| crystal | symmetry | system | theory | remark | result |
|---|---|---|---|---|---|
| Si$_3$N$_4$ (silicon nitride) | - | struck Si lattice atom, β-Si$_3$N$_4$, 4-coordinated (N), 182 atoms at 0 K, PKA along hexagonal [-0.54 0.06 0.49 -1], 34° from the nearest bonded-neighbour direction, 0.3 Å impact parameter on the Si atom 3.0 Å ahead, single MD trajectory, E$_R$ = 97.2 eV | r2SCAN molecular dynamics | - | E$_{kin}$ of the PKA at 3.5 fs 78.45 eV; E$_{kin}$ of the PKA at 4.89 fs 68.90 eV; E$_{kin}$ of the PKA at 7.42 fs 55.42 eV; E$_{kin}$ of the PKA at 10.86 fs 27.94 eV; E$_{kin}$ of the PKA at 16.36 fs 9.77 eV; E$_{kin}$ of the PKA at 24.74 fs 6.18 eV |
| Si2N2O | - | recoiling Si atom, sinoite structure, axes c < b < a, bonded to 3 N and 1 O, 200-atom cell at 0 K, kicked about 3° off [-100], 15° from pointing at a bonded neighbour, on a line that passes 0.2 Å from the Si atom 3.1 Å ahead, one trajectory after a recoil of 27.1 eV | r2SCAN molecular dynamics | - | E$_{kin}$ of the PKA at 36.25 fs 0.15 eV; E$_{kin}$ of the PKA at 55.55 fs 0.25 eV; E$_{kin}$ of the PKA at 82.85 fs 1.80 eV; E$_{kin}$ of the PKA at 124.16 fs 1.31 eV; E$_{kin}$ of the PKA at 185.35 fs 0.08 eV; E$_{kin}$ of the PKA at 276.58 fs 0.06 eV |
| BN (boron nitride) | F$\bar{4}$3m | struck N lattice atom, 29.7 eV PKA bonded to 4 B, 184-atom supercell, 0 K, recoil along [0.17 -1 0.01], 48° from the direction to a bonded neighbor, impact parameter 0.6 Å relative to the N atom 3.6 Å ahead, single trajectory | r2SCAN molecular dynamics | - | E$_{kin}$ of the PKA at 2.78 fs 24.51 eV; E$_{kin}$ of the PKA at 3.92 fs 20.80 eV; E$_{kin}$ of the PKA at 5.13 fs 17.15 eV; E$_{kin}$ of the PKA at 7.86 fs 11.04 eV; E$_{kin}$ of the PKA at 12.18 fs 5.68 eV; E$_{kin}$ of the PKA at 18.11 fs 1.59 eV |
| InGaZnO$_4$ (IGZO) | - | struck O lattice atom, layered, Ga/Zn-ordered structure, axes b < a < c, bonded to 1 Ga and 3 In, 182-atom cell at 0 K, kicked along [-1 0.76 0.51], 20° from pointing at a bonded neighbour, on a line that passes 0.8 Å from the In atom 2.1 Å ahead, one trajectory after a recoil of 29.7 eV | r2SCAN molecular dynamics | may be off, as a trajectory didn't conserve energy well | E$_{kin}$ of the PKA at 2.97 fs 26.76 eV; E$_{kin}$ of the PKA at 4.17 fs 22.41 eV; E$_{kin}$ of the PKA at 5.41 fs 15.38 eV; E$_{kin}$ of the PKA at 8.31 fs 8.72 eV; E$_{kin}$ of the PKA at 12.78 fs 13.81 eV; E$_{kin}$ of the PKA at 19.18 fs 8.57 eV |
| ordered In$_{0.5}$Ga$_{0.5}$As | - | struck Ga lattice atom, CuAu-ordered ZB, knock-on atom with 4 As neighbours, 144-atom box at 0 K, recoil direction [-0.61 -1 0.69], 12° off the nearest bond, undeflected path passing 0.5 Å from the As atom 2.4 Å ahead, single 15.7 eV recoil run | r2SCAN molecular dynamics | - | E$_{kin}$ of the PKA at 6.45 fs 14.54 eV; E$_{kin}$ of the PKA at 8.22 fs 13.60 eV; E$_{kin}$ of the PKA at 11.99 fs 10.31 eV; E$_{kin}$ of the PKA at 19.53 fs 2.59 eV; E$_{kin}$ of the PKA at 27.42 fs 1.51 eV; E$_{kin}$ of the PKA at 38.16 fs 1.50 eV |
| Sb2Te3 | - | recoiling Te atom, tetradymite structure, bonded to 6 Sb, 140-atom cell at 0 K, at r2SCAN+rVV10's lattice, kicked about 3° off [11-20], 45° from pointing at a bonded neighbour, on a line that passes 0.2 Å from the Te atom 4.3 Å ahead, one trajectory after a recoil of 22.6 eV | r2SCAN molecular dynamics | - | E$_{kin}$ of the PKA at 882.11 fs 0.13 eV; E$_{kin}$ of the PKA at 1324.61 fs 0.04 eV |
| SiO$_2$ (silica) | - | struck O lattice atom, 180-atom α-quartz-type supercell at 0 K, 35.7 eV transferred to a primary knock-on atom with 2 bonded Si neighbors, impulse tilted approx. 3° from [10$\bar{1}$0] and 28° from the direction toward one of them, Si atom at forward distance 1.4 Å and perpendicular distance 0.8 Å, individual trajectory | r2SCAN molecular dynamics | - | E$_{kin}$ of the PKA at 2.71 fs 26.40 eV; E$_{kin}$ of the PKA at 3.83 fs 18.80 eV; E$_{kin}$ of the PKA at 5.74 fs 16.17 eV; E$_{kin}$ of the PKA at 8.84 fs 16.31 eV; E$_{kin}$ of the PKA at 12.82 fs 11.90 eV; E$_{kin}$ of the PKA at 18.37 fs 7.92 eV |